First-principles data

crystal	space group	system	theory	remark	result	lab value
B3 zinc oxide	-	-	rigid-ion Morse (force field)	-	incompressibility 152 GPa	ZnO (zincite, P63mc): bulk modulus = 139.4 GPa (polycrystal, 298 K, adiabatic, 99% dense, ultrasonic interferometry)
GaB3N2As2	Pmm2	-	DFT (LDA)	doubtful: the gap is so narrow that the bands may be inverted	directionally averaged hole effective mass (harmonic mean) 0.336 m0	-
NiCdPb8	C222	-	DFT (r2SCAN)	-	calculated E_g 0.00 eV	-
PbCdS2	P3m1	at 0.5 gigapascals	DFT-PBE	-	lattice parameter a 4.239 Å; lattice parameter c 7.795 Å; ρ_calc 5.254 g/cm^3; average nearest-neighbor distance 2.631 Å; minimum distance from Pb to its nearest neighbors 2.779 Å; distance from lead to the furthest atom in its first coordination sphere 3.096 Å	-
YLaTa2O8	C2	-	HSE06@PBE	-	calculated E_g 5.90 eV	-
Cs2Li2SiO4	P-1	-3.6% biaxial strain parallel to (100)	DFT-PBE	doubtful	directionally averaged hole effective mass (harmonic mean) 3.598 m0	-
aluminum antimonide (AlSb)	-	under biaxial strain of +1.6% in the (001) plane, other dimensions fixed	MACE-MPA-0 (machine-learned potential)	-	strain energy 5.394 meV/atom; direction-averaged in-plane stress σ_ip (positive for tension) 1.730 GPa	-
Ti3Hf2C2N3	R3m	+1.2% biaxial strain parallel to (0001)	DFT (r2SCAN)	-	density of electronic states g(E) within roughly 0.2 eV on either side of the Fermi level 0.267 states/eV per atom; strain energy 5.695 meV/atom; direction-averaged in-plane stress σ_ip (positive for tension) 7.055 GPa	-